Compound & Space group & System & Theory & Remark & Result \\
\hline
AgAl$_{5}$Co$_{2}$Cu$_{2}$ & #8 & - & EAM (force field) & doubtful: it relaxed to a cell whose proportions differ from the given one's by over 8% & softest optical mode frequency at q = 0 (negative if unstable) -41.52 cm-1 \\
AuO$_{3}$Sc & #65 & neutral Au vacancy defect (Vac$_{\mathrm{Au}}$) (site 2 of 2), relative to the pure elements, supercell of 30 atoms & vdW-DF2 & doubtful: it includes the strain energy of another functional's geometry & E$_{f}$ 3.65 eV \\
Zr2Ti4MoN7 & C2/m & (001) surface, 13.5 Å film & r2SCAN & - & electronic DOS in a window of about ±0.2 eV centered on the Fermi energy 0.500 states/eV per atom \\
B$_{2}$Ba$_{2}$CaS$_{6}$ & #12 & Se at the S position (Se$_{\mathrm{S}}$) (site 1 of 2), 1/18 substitution & r2SCAN & - & energy of substitution 0.48 eV \\
BaIrO$_{6}$Sb & #149 & (11-20) facet, film 10.6 angstroms in thickness & BLYP & - & highest spin magnetic moment among all atomic sites 0.639 Bohr magnetons \\
CoNi$_{3}$Si$_{4}$Ti$_{4}$ & #6 & - & PET-OMat-S (machine-learned potential) & - & S-wave velocity of the polycrystalline material 3.957 km s⁻¹; θ$_{D}$ from the mean sound velocity 555.8 K \\
Ti6CuGa2 & P-62m & (10-10) surface, 18.8 Å film & vdW-DF3-opt2 & - & electronic DOS in a window of about ±0.2 eV centered on the Fermi energy 1.319 states/eV per atom \\
Hg$_{4}$S$_{2}$SeTe & #38 & - & r2SCAN+D3(BJ) & - & theoretical energy gap 0.00 eV \\
AsMnNb & #189 & - & PET-OMat-S (machine-learned potential) & not the ground state & elastic constant C$_{44}$ 90.85 GPa; Poisson's ratio (Voigt–Reuss–Hill average) 0.294; polycrystalline longitudinal sound velocity 5.134 km s⁻¹; S-wave velocity of the polycrystalline material 2.775 km s⁻¹; θ$_{D}$ from the mean sound velocity 374.9 K \\
SiW$_{2}$ & #70 & (010) facet, film 6.3 angstroms in thickness & r2SCAN & - & electronic DOS in a window of about ±0.2 eV centered on the Fermi energy 0.714 states/eV per atom \\
LiLa2FeO6 & R-3 & - & r2SCAN+rVV10 & not the ground state & theoretical largest energy gap near the Fermi level 1.227 eV; theoretical occupied-unoccupied gap 1.227 eV \\
GeTi$_{5}$ & #65 & (010) facet, film 19.1 angstroms in thickness & HSE06 & doubtful: it includes the strain energy of another functional's geometry & surface energy 2.24 J/m^2 \\